gas-phase dissociative electron attachment e⁻ + TaCl4(NEtMe) → TaCl3(NEtMe)⁻ + Cl / PBE0-D3(BJ)//ωB97X-D3(BJ) (remark: not checked against measurements; a ground state's spin is unsure) / thermochemical threshold energy at 0 K: 2.79 eV
electron-impact cracking of AlI₂ gas to AlI⁺ + I + 2e⁻ / B2GP-PLYP-D3(BJ)//ωB97X-D3(BJ) (remark: not checked against measurements) / thermochemical threshold energy at 0 K: 10.32 eV